Crystal & Space group & Functional & Result \\
\hline
Y6Ge3AsS2 & C2/m & r2SCAN & magnitude of CQ(S) 2.03 MHz; highest S NQR frequency 1.09 MHz \\
Pr2Ni2I & Cmcm & r²SCAN+rVV10 & magnitude of CQ(I) 212 MHz; highest I NQR frequency 63.5 MHz \\
Pd5Zn2Sb & Fmm2 & r2SCAN & magnitude of CQ(Sb) 13.4 MHz; highest Sb NQR frequency 3.59 MHz \\
CrRu4Ga3 & I4/mmm & r2SCAN & magnitude of CQ(Ru) 9.83 MHz; highest Ru NQR frequency 2.95 MHz \\